Simulation summary

The (100) surface of Ba2CaS3 (space group Immm) (4.3 Å film) was studied in N12-SX, where its ionization potential equals 4.5 eV. Within DFT-PBEsol, the (0 1 0) surface plane of cesium tin fluoride (CsSnF$_3$) (space group Pnma, #62) (6.8 Å thick film) is found to have an ionization potential of 4.5 eV.